Calculations on AlBN2 [Pc] with r²SCAN+rVV10 yield a lattice constant a of 3.116 Å, a lattice constant b of 5.580 Å, a lattice constant c of 4.749 Å, a density of 3.060 g/cm³, a mean distance to the nearest neighbour of 1.566 Å and a β of the conventional cell of 120.1 °.
Calculations on InN2Sc [R3m] (-1.5% biaxial strain in (0001), no Poisson relaxation) with PET-MAD-S 1.6+D3(BJ) (machine-learned potential) yield a lowest optical phonon at the zone centre (negative if imaginary) of 98.81 cm⁻¹.
Calculations on BaZn2AgGa [I4mm] with PBEsol yield an energy of formation of -0.25 eV per atom.
With vdW-DF3-opt1, we obtain for S6SnTiZr [P3m1] a mean electron mass of 0.80 electron masses.